First-principles data

| compound | theory | result |
|---|---|---|
| a Σ5(310) grain boundary in Cu with O in hole 1 and O in hole 2 | LDA (VASP, on a learned potential's structure) | GB segregation energy E_seg per defect -1.27 eV; grain boundary energy -1.01 J m-2 |
| Ir Σ3(111) GB + P (interstitial, site 1) | PET-MAD (a learned potential) | GB segregation energy E_seg per defect -0.509 eV; grain boundary energy -1.21 J m-2; GB excess volume 1.60 Å |
| Ru (11-21) grain boundary with C at interstitial site 1 and B at interstitial site 2 | PET-MAD (a learned potential, grain ang: 18, relaxed ang: 13) | GB segregation energy E_seg per defect -0.192 eV; grain boundary energy 0.379 J m-2; GB excess volume 0.600 Å |
| Σ = 7 (123) boundary in Mo with O inserted into interstice 3 | PET-MAD (a learned potential) | GB segregation energy E_seg per defect -2.26 eV; grain boundary energy -0.206 J m-2; GB excess volume 0.496 Å |